Simulation summary

the elementary step CCHOH* + * → CCHO* + H* on Ir(111) was studied in harmonic transition-state theory on r2SCAN+rVV10//rev-vdW-DF2 (remark: the same calculation in rev-vdW-DF2 missed its lab check on barriers), where its lg(k_fwd/s⁻¹) at 200 °C equals 7.8, its lg(k_fwd/s⁻¹) at 300 °C equals 8.8, its lg(k_fwd/s⁻¹) at 400 °C equals 9.4 and its log10(k_rev/s⁻¹) at 300 °C, per site at unit coverages equals 9.2.
Within harmonic transition-state theory on rev-vdW-DF2, the reaction Ru(EtCp)(dmpd)* → Ru(dmpd)* + (EtCp)* on Ru(0001) precovered with 0.6 dmpd per nm² (1.59 nm² cell, dmpd: 2,4-dimethylpentadienyl) (remark: this method missed its lab check on clean surfaces' barriers; DFT didn't follow the whole path; the saddle is mainly another motion than the bond's breaking; may be too fast, as any rise to the separated fragments isn't counted) is found to have a lg(k_fwd/s⁻¹) at 200 °C of 0.9, a lg(k_fwd/s⁻¹) at 300 °C of 2.9 and a lg(k_fwd/s⁻¹) at 400 °C of 4.3.
Within harmonic transition-state theory on rev-vdW-DF2, dissociation of adsorbed CH₂NCH₂ into CH₂NCH* and H* on Si-terminated t-MoSi₂(112) (tetragonal) (remark: this method missed its lab check on barriers) is found to have a lg(k_fwd/s⁻¹) at 200 °C of 2.5, a lg(k_fwd/s⁻¹) at 300 °C of 4.3, a lg(k_fwd/s⁻¹) at 400 °C of 5.7 and a log10(k_rev/s⁻¹) at 300 °C, per site at unit coverages of 6.0.
the surface step BH₂OC(CH₃)(CHC(CH₃)(O))* → BHOC(CH₃)(CHC(CH₃)(O))* + H* on the Mo(321) surface was studied in harmonic transition-state theory on optB88-vdW//rev-vdW-DF2 (remark: the same calculation in rev-vdW-DF2 missed its lab check on barriers), where its lg(k_fwd/s⁻¹) at 200 °C equals 11.5, its lg(k_fwd/s⁻¹) at 300 °C equals 11.8, its lg(k_fwd/s⁻¹) at 400 °C equals 12.0, its log10(k_rev/s⁻¹) at 300 °C, per site at unit coverages equals 5.8 and its log10 of the reactive sticking coefficient at 300 °C equals 0.0.